Calculated properties

## Ga4P2AsSb (Pmm2)
SevenNet-l3i5 (machine-learned potential) results
remark: without LO-TO splitting
highest-frequency Γ mode without LO–TO splitting: 315 cm-1

## LiBi (P4/mmm)
DFT (PBE) results
cell length a: 3.352 Å
c: 4.298 Å
D_calc: 7.426 g/cm^3
average nearest-neighbor distance ⟨d_NN⟩: 3.199 Å
expt.: a = 3.368, c = 4.256 Å (CuAu (L1_0) type, room-temperature modification, 2-atom tetragonal cell), density = 7.43 g/cm³ (tetragonal, X-ray)

## CsPbI2Br (Pmmm), started as P21/m
DFT (PBEsol) results
formation energy from the elements: -1.2 eV per atom

## ThRh2 (P63/mmc)
r2SCAN meta-GGA results
remark: without LO-TO splitting
highest-frequency Γ mode without LO–TO splitting: 146 cm-1